Calculated properties

Q: What does r²SCAN+rVV10 give for ordered Sn0.5Si0.5C3 in #38 (+2% axial strain along [010] at fixed cross-section)?
A: The strain energy per atom is 0.396 meV/atom and the uniaxial stress (+ tensile, − compressive) is 0.548 GPa.